Relaxed structures from a DFT study of Hf on Rh's site at the 1/2⟨110⟩ edge dislocation in Rh (Fm-3m)

They can include metastable forms and reference structures, such as a clean host or a free molecule. Learned potentials proposed many of the starting structures, and made any amorphous part.

The defect in the dipole's cell (HfRh743), relaxed in PBEsol with the first 504 atoms held:
744
Lattice="41.6992 0 0 0.0692 26.1953 2.3156 0 0 9.2623" pbc="T T T"
Rh 36.153 1.019 0.745
Rh 38.925 1.153 0.724
Rh 0.006 1.285 0.7
Rh 11.214 1.309 0.691
Rh 2.791 1.379 0.671
Rh 5.601 1.407 0.656
Rh 8.422 1.389 0.664
Rh 22.491 7.32 0.716
Rh 25.157 7.276 0.715
Rh 27.825 7.275 0.715
Rh 30.493 7.317 0.715
Rh 19.832 7.403 0.717
Rh 33.156 7.396 0.716
Rh 17.188 7.516 0.725
Rh 35.806 7.503 0.72
Rh 38.43 7.634 0.739
Rh 33.389 0.894 0.767
Rh 14.578 7.658 0.751
Rh 12.017 7.824 0.811
Rh 41.007 7.792 0.788
Rh 1.848 7.905 0.868
Rh 4.384 7.889 0.949
Rh 9.481 7.899 0.9
Rh 6.939 7.875 0.963
Rh 7.033 3.547 1.344
Rh 12.718 3.399 1.441
Rh 1.308 3.503 1.411
Rh 9.903 3.521 1.391
Rh 4.162 3.551 1.354
Rh 29.216 2.93 1.529
Rh 31.953 3.004 1.519
Rh 34.696 3.109 1.502
Rh 37.447 3.234 1.481
Rh 15.493 3.253 1.474
Rh 40.213 3.371 1.452
Rh 21.224 9.548 1.485
Rh 23.859 9.484 1.477
Rh 26.498 9.463 1.474
Rh 29.138 9.481 1.477
Rh 31.776 9.541 1.483
Rh 18.597 9.649 1.496
Rh 34.407 9.638 1.492
Rh 15.987 9.783 1.515
Rh 37.022 9.764 1.509
Rh 13.395 9.936 1.548
Rh 39.62 9.91 1.537
Rh 34.248 16.243 1.51
Rh 36.844 16.389 1.54
Rh 0.509 10.043 1.577
Rh 3.093 10.103 1.615
Rh 5.663 10.103 1.632
Rh 8.229 10.099 1.623
Rh 10.809 10.058 1.59
Rh 39.457 16.518 1.558
Rh 0.388 16.619 1.567
Rh 10.941 16.633 1.568
Rh 3.026 16.684 1.574
Rh 5.665 16.708 1.577
Rh 8.304 16.691 1.575
Rh 5.607 5.671 1.94
Rh 2.731 5.662 2.002
Rh 8.459 5.662 1.965
Rh 11.401 5.601 2.108
Rh 16.992 5.339 2.244
Rh 35.967 5.327 2.25
Rh 14.24 5.472 2.208
Rh 38.702 5.452 2.223
Rh 41.498 5.583 2.156
Rh 30.432 11.698 2.241
Rh 7.062 25.436 2.25
Rh 22.426 5.138 2.272
Rh 25.132 5.09 2.277
Rh 27.836 5.09 2.277
Rh 30.541 5.136 2.273
Rh 19.714 5.225 2.262
Rh 33.25 5.219 2.264
Rh 33.052 11.78 2.257
Rh 35.662 11.901 2.276
Rh 38.263 12.043 2.299
Rh 14.754 12.065 2.305
Rh 12.157 12.201 2.336
Rh 40.862 12.181 2.328
Rh 32.866 18.359 2.256
Rh 35.438 18.519 2.309
Rh 38.056 18.652 2.33
Rh 1.667 18.846 2.336
Rh 40.704 18.763 2.335
Rh 4.334 18.893 2.336
Rh 7.002 18.897 2.336
Rh 9.669 18.858 2.336
Rh 34.92 25 2.33
Rh 37.693 25.135 2.309
Rh 12.598 25.284 2.283
Rh 40.458 25.262 2.287
Rh 1.52 25.368 2.266
Rh 4.286 25.429 2.251
Rh 9.834 25.385 2.261
Rh 1.765 12.274 2.36
Rh 4.365 12.309 2.383
Rh 6.959 12.308 2.386
Rh 9.555 12.281 2.368
Rh 32.139 24.871 2.355
Rh 37.538 1.086 3.05
Rh 12.607 1.247 3.021
Rh 40.314 1.221 3.028
Rh 1.398 1.339 3
Rh 4.191 1.401 2.976
Rh 7.014 1.404 2.972
Rh 9.82 1.358 2.991
Rh 23.824 7.293 3.031
Rh 26.491 7.27 3.03
Rh 29.16 7.291 3.031
Rh 21.16 7.357 3.032
Rh 31.826 7.352 3.031
Rh 34.484 7.447 3.033
Rh 18.507 7.456 3.035
Rh 15.878 7.583 3.05
Rh 37.122 7.566 3.042
Rh 31.704 13.924 3.019
Rh 34.305 14.039 3.05
Rh 32.009 0.839 3.093
Rh 34.77 0.955 3.071
Rh 13.291 7.742 3.093
Rh 39.725 7.71 3.074
Rh 0.58 7.864 3.14
Rh 36.904 14.182 3.078
Rh 39.507 14.319 3.099
Rh 0.423 14.427 3.116
Rh 10.9 14.44 3.12
Rh 3.044 14.491 3.131
Rh 5.663 14.512 3.139
Rh 8.281 14.496 3.134
Rh 36.52 20.767 3.131
Rh 39.245 20.887 3.111
Rh 0.26 20.987 3.099
Rh 11.084 21.003 3.098
Rh 2.967 21.057 3.092
Rh 5.671 21.086 3.089
Rh 8.376 21.067 3.091
Rh 3.115 7.908 3.229
Rh 10.748 7.88 3.169
Rh 33.753 20.635 3.176
Rh 5.66 7.875 3.282
Rh 8.213 7.888 3.255
Rh 2.727 3.541 3.696
Rh 5.598 3.55 3.658
Rh 8.47 3.543 3.677
Rh 11.318 3.47 3.736
Rh 30.584 2.962 3.841
Rh 33.324 3.054 3.827
Rh 36.07 3.17 3.808
Rh 14.108 3.325 3.774
Rh 38.828 3.302 3.783
Rh 41.604 3.441 3.75
Rh 22.541 9.511 3.796
Rh 25.179 9.468 3.791
Rh 27.818 9.467 3.79
Rh 30.457 9.506 3.795
Rh 19.909 9.594 3.805
Rh 33.093 9.586 3.803
Rh 17.29 9.713 3.82
Rh 35.717 9.698 3.815
Rh 38.323 9.835 3.837
Rh 14.689 9.859 3.846
Rh 32.954 16.171 3.806
Rh 35.545 16.317 3.842
Rh 1.567 23.199 3.843
Rh 9.782 23.215 3.841
Rh 4.304 23.256 3.836
Rh 7.043 23.263 3.835
Rh 12.102 10.006 3.884
Rh 40.914 9.983 3.872
Rh 1.802 10.084 3.913
Rh 4.38 10.106 3.942
Rh 6.945 10.101 3.946
Rh 9.517 10.087 3.924
Rh 38.149 16.457 3.866
Rh 12.256 16.589 3.879
Rh 40.77 16.573 3.879
Rh 1.706 16.656 3.886
Rh 4.346 16.701 3.892
Rh 6.985 16.704 3.892
Rh 9.623 16.667 3.887
Rh 35.018 22.852 3.903
Rh 37.778 22.985 3.877
Rh 40.526 23.104 3.858
Rh 9.921 5.642 4.338
Rh 4.181 5.672 4.271
Rh 7.027 5.668 4.258
Rh 1.252 5.631 4.398
Rh 15.623 5.404 4.545
Rh 12.839 5.542 4.488
Rh 40.089 5.519 4.515
Rh 23.779 5.109 4.591
Rh 26.484 5.084 4.593
Rh 29.188 5.107 4.591
Rh 21.071 5.178 4.583
Rh 31.895 5.173 4.585
Rh 18.355 5.279 4.57
Rh 34.607 5.27 4.573
Rh 37.33 5.388 4.554
Rh 29.122 11.675 4.55
Rh 31.743 11.733 4.564
Rh 34.359 11.836 4.581
Rh 36.964 11.971 4.602
Rh 13.456 12.138 4.636
Rh 39.562 12.115 4.629
Rh 34.145 18.441 4.602
Rh 36.742 18.589 4.638
Rh 39.378 18.711 4.65
Rh 36.308 25.068 4.635
Rh 39.076 25.2 4.614
Rh 0.14 25.319 4.592
Rh 11.216 25.34 4.587
Rh 2.901 25.405 4.573
Rh 5.673 25.44 4.565
Rh 8.449 25.417 4.569
Rh 0.464 12.235 4.659
Rh 10.856 12.248 4.668
Rh 3.066 12.298 4.689
Rh 5.662 12.311 4.703
Rh 8.256 12.3 4.695
Rh 0.334 18.808 4.651
Rh 11.001 18.823 4.651
Rh 3 18.874 4.652
Rh 5.669 18.9 4.652
Rh 8.336 18.883 4.652
Rh 33.53 24.933 4.658
Rh 0.006 1.285 5.331
Rh 11.214 1.309 5.322
Rh 2.791 1.379 5.302
Rh 5.601 1.407 5.287
Rh 8.422 1.389 5.295
Rh 22.491 7.32 5.347
Rh 25.157 7.276 5.346
Rh 27.825 7.275 5.346
Rh 30.493 7.317 5.347
Rh 19.832 7.403 5.348
Rh 33.156 7.396 5.347
Rh 33.389 0.894 5.398
Rh 36.153 1.019 5.376
Rh 38.925 1.153 5.355
Rh 17.188 7.516 5.356
Rh 35.806 7.503 5.351
Rh 38.43 7.634 5.37
Rh 14.578 7.658 5.382
Rh 12.017 7.824 5.443
Rh 41.007 7.792 5.419
Rh 33.005 13.975 5.351
Rh 35.604 14.11 5.38
Rh 38.204 14.253 5.405
Rh 12.208 14.394 5.427
Rh 40.813 14.378 5.423
Rh 1.733 14.465 5.44
Rh 9.59 14.474 5.443
Rh 37.885 20.829 5.435
Rh 40.603 20.94 5.42
Rh 1.614 21.026 5.41
Rh 9.729 21.04 5.409
Rh 4.32 21.077 5.406
Rh 7.023 21.083 5.405
Rh 1.848 7.905 5.5
Rh 9.481 7.899 5.531
Rh 4.354 14.506 5.452
Rh 6.972 14.509 5.454
Rh 35.145 20.702 5.464
Rh 4.384 7.889 5.58
Rh 6.939 7.875 5.594
Rh 1.308 3.503 6.042
Rh 7.033 3.547 5.975
Rh 9.903 3.521 6.022
Rh 4.162 3.551 5.985
Rh 34.696 3.109 6.133
Rh 37.447 3.234 6.112
Rh 15.493 3.252 6.105
Rh 12.718 3.399 6.072
Rh 40.213 3.371 6.083
Rh 21.224 9.548 6.116
Rh 23.859 9.484 6.108
Rh 26.498 9.463 6.105
Rh 29.138 9.481 6.108
Rh 31.776 9.541 6.114
Rh 18.597 9.649 6.127
Rh 34.407 9.638 6.123
Rh 15.987 9.783 6.147
Rh 37.022 9.764 6.14
Rh 34.248 16.243 6.141
Rh 5.673 23.266 6.15
Rh 29.216 2.93 6.161
Rh 31.953 3.004 6.15
Rh 13.395 9.936 6.179
Rh 39.62 9.91 6.169
Rh 0.509 10.043 6.208
Rh 3.093 10.103 6.246
Rh 10.809 10.058 6.221
Rh 36.844 16.389 6.171
Rh 39.457 16.518 6.189
Rh 0.388 16.619 6.198
Rh 10.941 16.633 6.199
Rh 3.026 16.684 6.205
Rh 5.665 16.708 6.208
Rh 8.304 16.691 6.206
Rh 33.633 22.782 6.235
Rh 36.4 22.92 6.205
Rh 39.153 23.047 6.183
Rh 0.198 23.155 6.166
Rh 2.935 23.233 6.154
Rh 8.413 23.245 6.153
Rh 11.152 23.174 6.163
Rh 5.663 10.103 6.263
Rh 8.229 10.099 6.254
Rh 2.731 5.662 6.633
Rh 5.607 5.671 6.571
Rh 8.459 5.662 6.597
Rh 11.401 5.601 6.739
Rh 14.24 5.472 6.839
Rh 41.498 5.583 6.787
Rh 22.426 5.138 6.903
Rh 25.132 5.09 6.908
Rh 27.836 5.09 6.908
Rh 30.541 5.136 6.904
Rh 19.714 5.225 6.893
Rh 33.25 5.219 6.895
Rh 16.992 5.339 6.875
Rh 35.967 5.327 6.881
Rh 38.702 5.452 6.854
Rh 30.432 11.698 6.872
Rh 33.052 11.78 6.888
Rh 35.662 11.901 6.907
Rh 38.263 12.043 6.93
Rh 14.754 12.065 6.936
Rh 32.866 18.359 6.887
Rh 35.438 18.519 6.94
Rh 37.693 25.135 6.94
Rh 12.598 25.284 6.914
Rh 40.458 25.262 6.919
Rh 1.52 25.368 6.897
Rh 4.286 25.429 6.883
Rh 7.062 25.436 6.881
Rh 9.834 25.385 6.892
Rh 12.157 12.201 6.967
Rh 40.862 12.181 6.959
Rh 1.765 12.274 6.991
Rh 4.365 12.309 7.014
Rh 6.959 12.308 7.017
Rh 9.555 12.281 6.999
Rh 38.056 18.652 6.961
Rh 1.667 18.846 6.967
Rh 40.704 18.763 6.967
Rh 4.334 18.893 6.967
Rh 7.002 18.897 6.967
Rh 9.669 18.858 6.967
Rh 32.139 24.871 6.986
Rh 34.92 25 6.961
Rh 1.398 1.339 7.631
Rh 4.191 1.401 7.607
Rh 7.014 1.404 7.603
Rh 9.82 1.358 7.622
Rh 31.704 13.924 7.65
Rh 32.009 0.839 7.724
Rh 34.77 0.955 7.702
Rh 37.538 1.086 7.681
Rh 12.607 1.247 7.652
Rh 40.314 1.221 7.659
Rh 23.824 7.293 7.662
Rh 26.491 7.27 7.661
Rh 29.16 7.291 7.662
Rh 21.16 7.357 7.663
Rh 31.826 7.352 7.662
Rh 34.484 7.447 7.663
Rh 18.507 7.456 7.666
Rh 15.878 7.583 7.681
Rh 37.122 7.566 7.673
Rh 13.291 7.742 7.723
Rh 39.725 7.71 7.705
Rh 34.305 14.039 7.682
Rh 36.904 14.182 7.709
Rh 39.507 14.319 7.73
Rh 0.423 14.427 7.747
Rh 39.245 20.887 7.742
Rh 0.26 20.987 7.73
Rh 11.084 21.003 7.729
Rh 2.967 21.057 7.723
Rh 5.671 21.086 7.721
Rh 8.376 21.067 7.722
Rh 0.58 7.864 7.771
Rh 10.748 7.88 7.8
Rh 10.9 14.44 7.751
Rh 3.044 14.491 7.762
Rh 5.663 14.512 7.77
Rh 8.281 14.496 7.765
Rh 33.753 20.635 7.808
Rh 36.52 20.767 7.763
Rh 3.115 7.909 7.86
Rh 5.66 7.875 7.913
Rh 8.213 7.888 7.885
Rh 2.727 3.541 8.327
Rh 5.598 3.55 8.288
Rh 8.47 3.543 8.308
Rh 36.07 3.17 8.439
Rh 14.108 3.325 8.405
Rh 38.828 3.302 8.414
Rh 41.604 3.441 8.381
Rh 11.318 3.469 8.366
Rh 22.541 9.511 8.427
Rh 25.179 9.468 8.421
Rh 27.818 9.467 8.421
Rh 30.457 9.506 8.426
Rh 19.909 9.594 8.436
Rh 33.093 9.586 8.434
Rh 35.717 9.698 8.446
Rh 32.954 16.171 8.437
Rh 30.584 2.962 8.472
Rh 33.324 3.054 8.457
Rh 17.29 9.713 8.451
Rh 38.323 9.835 8.468
Rh 14.689 9.859 8.477
Rh 12.102 10.006 8.515
Rh 40.914 9.983 8.503
Rh 1.802 10.084 8.544
Rh 35.545 16.317 8.473
Rh 38.149 16.457 8.497
Rh 12.256 16.589 8.51
Rh 40.77 16.573 8.51
Rh 1.706 16.656 8.517
Rh 4.346 16.701 8.523
Rh 6.985 16.704 8.523
Rh 9.623 16.667 8.518
Rh 35.018 22.852 8.534
Rh 37.778 22.985 8.508
Rh 40.526 23.104 8.489
Rh 1.567 23.199 8.474
Rh 9.782 23.215 8.472
Rh 4.304 23.256 8.467
Rh 7.043 23.263 8.466
Rh 4.38 10.106 8.573
Rh 6.945 10.101 8.577
Rh 9.517 10.087 8.555
Rh 4.181 5.672 8.902
Rh 7.027 5.668 8.889
Rh 1.251 5.631 9.029
Rh 9.921 5.642 8.969
Rh 12.839 5.542 9.119
Rh 40.089 5.519 9.145
Rh 23.779 5.109 9.221
Rh 26.484 5.084 9.224
Rh 29.188 5.107 9.222
Rh 21.071 5.178 9.214
Rh 31.895 5.173 9.216
Rh 18.355 5.279 9.201
Rh 34.607 5.27 9.204
Rh 15.623 5.404 9.176
Rh 37.33 5.388 9.185
Rh 29.122 11.675 9.181
Rh 31.743 11.733 9.195
Rh 34.359 11.836 9.212
Rh 36.964 11.971 9.233
Rh 34.145 18.441 9.233
Rh 39.076 25.2 9.245
Rh 0.14 25.319 9.223
Rh 11.216 25.34 9.218
Rh 2.901 25.405 9.204
Rh 5.673 25.44 9.196
Rh 8.449 25.417 9.2
Rh 13.456 12.138 9.266
Rh 39.562 12.115 9.259
Rh 0.464 12.235 9.29
Rh 10.856 12.248 9.299
Rh 3.066 12.298 9.32
Rh 5.662 12.311 9.334
Rh 8.256 12.3 9.326
Rh 36.742 18.589 9.269
Rh 39.378 18.711 9.28
Rh 0.334 18.808 9.282
Rh 11.001 18.823 9.282
Rh 3 18.874 9.282
Rh 5.669 18.9 9.283
Rh 8.336 18.883 9.282
Rh 33.53 24.933 9.288
Rh 36.308 25.068 9.266
Rh 33.005 13.975 9.982
Rh 35.604 14.11 10.011
Rh 38.204 14.253 10.035
Rh 1.614 21.026 10.041
Rh 9.729 21.04 10.04
Rh 4.32 21.078 10.036
Rh 7.023 21.083 10.036
Rh 12.208 14.394 10.057
Rh 40.813 14.378 10.054
Rh 1.733 14.465 10.071
Rh 4.354 14.506 10.083
Rh 6.972 14.509 10.085
Rh 9.59 14.474 10.074
Rh 35.145 20.702 10.095
Rh 37.885 20.829 10.066
Rh 40.603 20.94 10.051
Rh 36.4 22.92 10.836
Rh 39.153 23.047 10.813
Rh 0.198 23.155 10.796
Rh 2.935 23.233 10.785
Rh 8.413 23.245 10.784
Rh 11.152 23.174 10.794
Rh 5.673 23.266 10.781
Rh 33.633 22.782 10.866
Rh 16.779 1.035 0.738
Rh 13.999 1.177 0.718
Rh 25.088 0.741 0.793
Rh 27.867 0.74 0.797
Rh 22.318 0.79 0.78
Rh 30.633 0.796 0.787
Rh 19.552 0.903 0.758
Rh 23.953 16.03 1.424
Rh 29.079 16.062 1.431
Rh 23.74 2.931 1.526
Rh 26.48 2.907 1.53
Rh 21.001 3.007 1.515
Rh 18.252 3.12 1.497
Rh 21.355 16.105 1.466
Rh 31.662 16.114 1.469
Rh 18.77 16.246 1.508
Rh 16.18 16.405 1.54
Rh 13.568 16.535 1.558
Rh 22.706 18.224 2.116
Rh 25.234 18.293 2.081
Rh 27.793 18.279 2.095
Rh 22.575 11.699 2.241
Rh 25.195 11.66 2.229
Rh 27.813 11.661 2.229
Rh 30.33 18.258 2.173
Rh 19.957 11.786 2.258
Rh 17.349 11.912 2.278
Rh 20.171 18.371 2.26
Rh 17.593 18.534 2.31
Rh 14.974 18.668 2.328
Rh 12.329 18.779 2.334
Rh 20.938 24.874 2.348
Rh 18.146 25.012 2.324
Rh 15.365 25.155 2.305
Rh 23.728 24.785 2.378
Rh 26.552 24.765 2.388
Rh 29.365 24.79 2.383
Rh 15.388 1.107 3.045
Rh 21.31 13.926 3.018
Rh 23.913 13.865 2.991
Rh 26.507 13.857 2.978
Rh 29.102 13.867 2.99
Rh 26.48 0.735 3.115
Rh 20.936 0.844 3.085
Rh 23.7 0.759 3.103
Rh 29.253 0.763 3.111
Rh 18.166 0.966 3.065
Rh 18.708 14.042 3.05
Rh 16.115 14.199 3.079
Rh 13.513 14.338 3.101
Rh 16.492 20.783 3.127
Rh 13.793 20.906 3.109
Rh 19.263 20.646 3.168
Hf 22.214 20.503 3.333
Rh 30.885 20.531 3.296
Rh 25.159 20.505 3.412
Rh 28.008 20.498 3.407
Rh 25.222 16.073 3.731
Rh 27.791 16.062 3.735
Rh 25.11 2.912 3.845
Rh 27.847 2.91 3.845
Rh 22.371 2.962 3.839
Rh 19.627 3.061 3.822
Rh 16.877 3.181 3.801
Rh 22.653 16.084 3.76
Rh 30.368 16.077 3.764
Rh 20.063 16.16 3.8
Rh 17.478 16.33 3.842
Rh 14.876 16.473 3.866
Rh 20.812 22.726 3.936
Rh 32.244 22.716 3.936
Rh 18.031 22.865 3.896
Rh 15.269 23.007 3.875
Rh 12.521 23.125 3.855
Rh 23.707 22.647 4.003
Rh 26.563 22.623 4.013
Rh 29.427 22.632 3.991
Rh 23.956 18.309 4.42
Rh 26.513 18.294 4.388
Rh 29.06 18.257 4.445
Rh 23.886 11.675 4.55
Rh 26.503 11.657 4.543
Rh 31.595 18.293 4.532
Rh 21.266 11.736 4.565
Rh 18.651 11.844 4.584
Rh 16.051 11.988 4.606
Rh 21.4 18.239 4.556
Rh 18.881 18.455 4.595
Rh 16.285 18.604 4.636
Rh 13.652 18.727 4.648
Rh 16.749 25.087 4.63
Rh 13.979 25.224 4.609
Rh 22.329 24.82 4.678
Rh 25.177 24.798 4.714
Rh 27.967 24.773 4.704
Rh 30.755 24.825 4.685
Rh 19.514 24.964 4.659
Rh 13.998 1.177 5.35
Rh 22.613 13.888 5.317
Rh 25.21 13.861 5.296
Rh 27.803 13.858 5.296
Rh 30.403 13.888 5.319
Rh 25.088 0.738 5.427
Rh 27.87 0.742 5.431
Rh 22.318 0.79 5.412
Rh 30.633 0.795 5.419
Rh 19.552 0.9 5.391
Rh 16.778 1.035 5.372
Rh 20.008 13.972 5.35
Rh 17.412 14.123 5.381
Rh 14.816 14.271 5.406
Rh 15.147 20.848 5.435
Rh 12.435 20.958 5.418
Rh 32.345 20.573 5.536
Rh 17.887 20.716 5.458
Rh 20.703 20.559 5.565
Rh 23.727 20.514 5.744
Rh 26.557 20.498 5.732
Rh 29.424 20.503 5.685
Rh 26.507 16.064 6.045
Rh 21 3.008 6.145
Rh 18.253 3.119 6.128
Rh 21.36 16.085 6.116
Rh 23.939 16.075 6.057
Rh 29.078 16.062 6.062
Rh 31.661 16.115 6.1
Rh 18.773 16.249 6.14
Rh 23.74 2.932 6.157
Rh 26.479 2.905 6.161
Rh 16.179 16.404 6.171
Rh 13.568 16.535 6.189
Rh 19.422 22.788 6.226
Rh 16.651 22.937 6.2
Rh 13.893 23.068 6.18
Rh 22.236 22.642 6.269
Rh 25.14 22.632 6.329
Rh 27.99 22.62 6.324
Rh 30.844 22.658 6.275
Rh 25.234 18.296 6.71
Rh 27.79 18.28 6.723
Rh 22.691 18.27 6.784
Rh 30.328 18.258 6.803
Rh 22.576 11.7 6.872
Rh 25.195 11.662 6.859
Rh 27.812 11.66 6.86
Rh 19.957 11.784 6.89
Rh 17.35 11.914 6.909
Rh 20.154 18.353 6.885
Rh 17.589 18.531 6.939
Rh 15.364 25.155 6.935
Rh 14.973 18.669 6.96
Rh 12.328 18.779 6.966
Rh 23.733 24.78 6.998
Rh 26.562 24.771 7.03
Rh 29.363 24.788 7.012
Rh 20.933 24.87 6.971
Rh 18.14 25.013 6.96
Rh 23.913 13.871 7.618
Rh 26.507 13.856 7.607
Rh 29.103 13.867 7.621
Rh 26.478 0.732 7.744
Rh 20.934 0.843 7.717
Rh 23.703 0.76 7.737
Rh 29.252 0.763 7.743
Rh 18.168 0.965 7.696
Rh 15.39 1.106 7.676
Rh 21.31 13.923 7.651
Rh 18.71 14.046 7.682
Rh 16.115 14.199 7.71
Rh 13.514 14.338 7.733
Rh 13.792 20.906 7.74
Rh 19.234 20.637 7.799
Rh 16.507 20.784 7.759
Rh 30.889 20.53 7.927
Rh 22.222 20.53 7.963
Rh 27.984 20.496 8.041
Rh 25.195 20.502 8.05
Rh 16.875 3.184 8.432
Rh 22.654 16.081 8.396
Rh 25.228 16.065 8.364
Rh 27.793 16.061 8.365
Rh 30.369 16.077 8.395
Rh 20.065 16.172 8.44
Rh 25.109 2.912 8.475
Rh 27.848 2.912 8.477
Rh 22.371 2.965 8.468
Rh 19.628 3.06 8.453
Rh 17.478 16.33 8.473
Rh 14.877 16.474 8.497
Rh 18.032 22.868 8.535
Rh 15.269 23.006 8.505
Rh 12.521 23.125 8.486
Rh 23.685 22.618 8.618
Rh 29.423 22.629 8.619
Rh 20.819 22.704 8.554
Rh 32.244 22.715 8.568
Rh 26.571 22.632 8.657
Rh 23.967 18.273 9.049
Rh 26.517 18.291 9.024
Rh 29.062 18.256 9.075
Rh 21.265 11.736 9.195
Rh 23.886 11.675 9.179
Rh 26.503 11.658 9.174
Rh 18.651 11.844 9.214
Rh 16.051 11.989 9.238
Rh 21.425 18.295 9.15
Rh 31.595 18.293 9.163
Rh 18.883 18.448 9.237
Rh 13.98 25.223 9.24
Rh 16.289 18.605 9.27
Rh 13.654 18.727 9.28
Rh 22.332 24.835 9.288
Rh 25.134 24.767 9.333
Rh 27.967 24.774 9.339
Rh 30.753 24.823 9.315
Rh 19.544 24.938 9.281
Rh 16.751 25.085 9.263
Rh 22.611 13.883 9.948
Rh 25.212 13.858 9.926
Rh 27.805 13.858 9.928
Rh 30.403 13.888 9.95
Rh 20.007 13.973 9.982
Rh 17.412 14.122 10.013
Rh 14.815 14.272 10.038
Rh 12.435 20.958 10.049
Rh 17.895 20.717 10.094
Rh 15.149 20.847 10.062
Rh 20.689 20.576 10.151
Rh 32.344 20.573 10.168
Rh 23.715 20.497 10.325
Rh 29.426 20.503 10.31
Rh 26.564 20.499 10.37
Rh 26.512 16.066 10.678
Rh 16.65 22.936 10.834
Rh 13.893 23.068 10.811
Rh 22.241 22.656 10.889
Rh 30.843 22.659 10.906
Rh 19.438 22.787 10.866
Rh 25.109 22.62 10.964
Rh 27.999 22.621 10.962
